Computed values

1. ordered Ge0.75Si0.25O2 [P3121, no. 152]: HSE calculated bandgap energy 5.85 eV
2. B6PoO12 [R-3, no. 148]: HSE calculated bandgap energy 3.51 eV
3. BaTa18Mo16As4 [P4/mmm, no. 123]: r²SCAN+rVV10 formation energy with respect to competing phases 23 meV atom⁻¹, DOS at EF 0.45 per eV per atom
4. NbMo3Co4Si4 [C2, no. 5]: r²SCAN E_f -0.47 eV atom⁻¹
5. Ac3SbP2(130) surface [Immm, no. 71]: r²SCAN+rVV10 γ_surf 0.70 J/m²
6. Ti5Te4 [I4/m], (110) surface, slab: large: r²SCAN E_ads(H) from r2SCAN 0.44 eV, E_ads(N) from r2SCAN 0.41 eV, r2SCAN-calculated ΔΔE_ads(H − N) 0.03 eV
7. Ba4Pt2HfTiO12 [R-3m, no. 166]: r²SCAN+rVV10 E_f -2.71 eV atom⁻¹
8. Mg3Pd4P [P4/nmm, no. 129]: r²SCAN E_f -0.57 eV atom⁻¹